First-principles data

When Au2LuGd2 (P4/mbm, no. 127) is calculated with r²SCAN, the volume is 25.3 Å³ per atom.

We ran HSE06 on Si(O2)2 (I41/amd) and found that its calculated energy band gap is 4.59 eV.